DFT results

r2SCAN meta-GGA run on RhTi3Zn2 [P4mm], mercury incorporated on the zinc sublattice (Hg_Zn) (next to 1 Rh, 9 Ti and 4 Zn), substitution level 1/8 finished: substitution energy E_sub = 0.44 eV
r2SCAN meta-GGA run on CoLa4Te2(100) surface [I4/mmm], d_slab = 12.1 Å finished: calculated Eg = 0.00 eV
DFT-LDA run on ordered Ge0.25Si0.75(001) surface [Pmmn], H-passivated thin film, t = 21.9 Å (remark: doubtful: the cell isn't fully relaxed) finished: excess energy per unit surface area vs. the bulk and free H2 molecules = 0.461 J m-2
rev-vdW-DF2 run on CoGaMnPt [F-43m] finished: magnetic moment = 1.25 Bohr magnetons per atom
GGA-PBEsol run on ordered Cs2As0.5P2.5 [Cm] finished: formation energy = -0.48 eV atom⁻¹
GGA-PBEsol run on AgCu7 [P4/mmm] (remark: without LO-TO splitting) finished: ω_max(Γ) = 253 1/cm
PET-MAD-S 1.6 (machine-learned potential) run on CdSe5Sn4 [I4/m] finished: mean atomic volume = 26.6 Å³/atom
HSE06 hybrid DFT run on Al3Pd2U [P6/mmm], neutral missing uranium atom (v_U), 36 atoms per supercell, pure elements as reference (remark: not the ground state; doubtful: it includes the strain energy of another functional's geometry) finished: defect formation energy = 4.28 eV